Formula; Space group; System; measured; Method; Remark; Electron affinity [eV]
InN; -; thin (110)-oriented layer, ≈11 Å thick, In → B substitution at the outermost In sites; -; PBE0@PBE; -; 5.76
LiAgF2; P63/mmc, hexagonal; (11-20)-oriented surface, 4.4 Å thick layer; -; PBE+D4; -; 4.15
CdI2-type H2ZnO2; -; two-dimensional crystal, 4 monolayers; -; r2SCAN+D3(BJ); -; 0.95
AlAs; -; (1 1 0)-oriented surface, 10.1 Å thick layer; AlAs (F-43m): electron affinity 3.5 eV (300 K); DFT (PBE); -; 4.51
Bi4SSe5; Pm; sheet, 2 layers; -; PBE+D3(BJ); doubtful; 4.99
ZrSiC2; P63mc, hexagonal; (10-10)-oriented surface, 8.8 Å thick layer; -; DFT (PBE); -; 3.72
TiSn2Se6; -; two-dimensional crystal; -; r2SCAN meta-GGA; -; 5.81
ZnGeN2; R3m, rhombohedral; (11-20)-oriented surface, 8.1 Å thick layer; -; LDA+U; -; 5.50
SbBiSeTe2; R3m, rhombohedral; two-dimensional crystal, 2 monolayers; -; HSE06@PBE; doubtful; 4.27
CsMgCl3; P63/mmc, hexagonal; (10-10)-oriented surface, 12.5 Å thick layer; -; PBE0@PBE; -; 0.48
CsCdBr3; P63/mmc; (10-10) surface, 6.6 Å film; -; revTPSS; -; 2.26
LiAgCl2; R-3m; (11-20) surface, 3.7 Å film; -; DFT (PBE); -; 3.12